At the r2SCAN with spin–orbit coupling level, holes in InRhO3 (Pnma) (remark: The undoped crystal's own electrons and holes change the coefficient by 10 μV/K or more up to 10¹⁹ per cm³ at 900 K, and the second set's often at heavier doping and lower temperature too. Those values, of which some even have their sign reversed, hang on the gap, and on giving electrons and holes the same relaxation time. r2SCAN usually makes a gap too narrow. HSE06 gives these bands a gap of 2.17 eV) shows a Seebeck coefficient at 300 K (doping 1e+18 per cm³) of 668 μV/K, a Seebeck coefficient at 300 K (doping 1e+19 per cm³) of 471 μV/K, a Seebeck coefficient at 300 K (doping 1e+20 per cm³) of 288 μV/K and a Seebeck coefficient at 300 K (doping 1e+21 per cm³) of 143 μV/K.
At the r2SCAN+U with spin–orbit coupling level, electrons in 2H-BaNiO3 (P63/mmc) shows a Seebeck coefficient at 300 K (doping 1e+18 per cm³) of -730 μV/K, a Seebeck coefficient at 300 K (doping 1e+19 per cm³) of -532 μV/K, a Seebeck coefficient at 300 K (doping 1e+20 per cm³) of -337 μV/K and a Seebeck coefficient at 300 K (doping 1e+21 per cm³) of -157 μV/K.
According to HSE06 with spin–orbit coupling, electrons in Sr9Cu2Zn4O14 (C2/m) has a Seebeck coefficient at 300 K (doping 1e+18 per cm³) of -442 μV/K, a Seebeck coefficient at 300 K (doping 1e+19 per cm³) of -250 μV/K and a Seebeck coefficient at 300 K (doping 1e+20 per cm³) of -91 μV/K.
At the r2SCAN with spin–orbit coupling level, electrons in Ga2SbS4 (P4/nnc) shows a Seebeck coefficient at 300 K (doping 1e+18 per cm³) of -667 μV/K, a Seebeck coefficient at 300 K (doping 1e+19 per cm³) of -469 μV/K, a Seebeck coefficient at 300 K (doping 1e+20 per cm³) of -272 μV/K and a Seebeck coefficient at 300 K (doping 1e+21 per cm³) of -82 μV/K.